DFT results

1. Al(CH3)2Cl/Au(111) (clean surface), molecular adsorbate, areal density 0.86 nm⁻²: r2SCAN+rVV10 (remark: the real surface's reconstruction is left out) shortest bond from adsorbate Al to surface Au 2.78 Å, shortest bond from adsorbate Cl to surface Au 2.70 Å, largest change in Al-Cl bond length on adsorption 0.104 Å, largest change in Al-C bond length on adsorption 0.033 Å